When Ta7Co6 (space group R-3m) (-0.5% biaxial strain in the (0001) plane) is calculated with r2SCAN meta-GGA, the average volume per atom is 14.0 Å³/atom. When infinite-layer SrCuO2 (space group P4/mmm) (4 GPa) is calculated with HSE12s+SOC, the average volume per atom is 12.6 Å³/atom. When Cd3MgS2Te2 (space group Pmm2) (biaxial ε∥ = +0.8%, (100) plane) is calculated with r2SCAN meta-GGA, the average volume per atom is 29.6 Å³/atom. When V2IrNi2Si4 (space group P3m1) (-1% uniaxial strain along [0001]) is calculated with DFT (PBEsol), the average volume per atom is 14.0 Å³/atom. When Ti3Si (space group Cmcm) is calculated with DFT (PBEsol), the average volume per atom is 15.0 Å³/atom. We ran r2SCAN meta-GGA on V2CrRh9 (space group P4/mmm) and found that its average volume per atom is 13.5 Å³/atom. We ran MACE-MPA-0 (machine-learned potential) on ScAuLiAl (space group F-43m) and found that its average volume per atom is 16.8 Å³/atom. We ran DFT (PBEsol) on Sc6As4TeS (space group C2/m) and found that its average volume per atom is 20.1 Å³/atom. We ran r2SCAN meta-GGA on SrPdBr6 (space group R-3) (+1% [1-100] uniaxial strain) and found that its average volume per atom is 30.8 Å³/atom. When Ag6SeO6 (space group R-3) (-1% biaxial strain in the (11-20) plane) is calculated with r2SCAN meta-GGA, the average volume per atom is 13.6 Å³/atom. When fcc Ar (space group Fm-3m) (at 1.5 GPa) is calculated with rVV10, the average volume per atom is 29.1 Å³/atom. When EuCd2 (space group Imma) is calculated with MACE-MPA-0 (machine-learned potential), the average volume per atom is 28.4 Å³/atom. When SnPbSi4CGe5 (space group R3) (biaxial ε∥ = +0.8%, (0001) plane) is calculated with r2SCAN meta-GGA, the average volume per atom is 21.7 Å³/atom. When Pb3Zn4S5Se2 (space group R3m) is calculated with DFT (PBEsol), the average volume per atom is 25.0 Å³/atom. We ran PET-OMat-S+D3(BJ) (machine-learned potential) on SrPdCl6 (space group R-3m) and found that its average volume per atom is 24.9 Å³/atom. When NaAg2AlCl6 (space group R3) (biaxial ε∥ = +1.6%, (10-10) plane) is calculated with PET-MAD-S 1.6 (machine-learned potential), the average volume per atom is 22.9 Å³/atom. We ran DFT (PBEsol) on NbRuCoAl (space group F-43m) and found that its average volume per atom is 13.7 Å³/atom. When WRuCo4 (space group F-43m) is calculated with DFT (PBEsol), the average volume per atom is 11.4 Å³/atom. We ran HSE06 hybrid DFT on CdZn5Se4Te2 (space group P31m) (biaxial ε∥ = +0.8%, (0001) plane) and found that its average volume per atom is 26.2 Å³/atom. When Ti3IrNi3Si5 (space group R3m) is calculated with PET-OMat-S (machine-learned potential), the average volume per atom is 14.9 Å³/atom. We ran PET-OMAD-S (machine-learned potential) on Be3Hg3SeTe5 (space group P3m1) (-1% [0001] uniaxial strain) and found that its average volume per atom is 26.9 Å³/atom. When Ni8AgSn3 (space group P-6m2) is calculated with DFT (PBEsol), the average volume per atom is 13.2 Å³/atom. We ran rev-vdW-DF2 on Ge2SeTe (space group P2_1/m) and found that its average volume per atom is 25.6 Å³/atom. We ran r2SCAN meta-GGA on Pt2Pd3Cu (space group P4/mmm) (+0.8% [100] uniaxial strain) and found that its average volume per atom is 14.5 Å³/atom.